{"formula": "DyFe2B2", "sg": "Fddd", "xc": "DFT-r2SCAN", "remark": "4f moments left out", "largest atomic moment [μB]": 1.63, "magnetisation [T]": 0.00, "size of the spin polarisation at Fermi level [%]": 0.00, "lead of parallel spins over the best other order [meV per magnetic atom]": -99}
{"formula": "ScCrC2", "sg": "Pmmn", "xc": "DFT-r2SCAN", "remark": "the magnetic order is undecided", "largest atomic moment [μB]": 1.21, "magnetisation [T]": 0.31, "size of the spin polarisation at Fermi level [%]": 3, "lead of parallel spins over the best other order [meV per magnetic atom]": 4}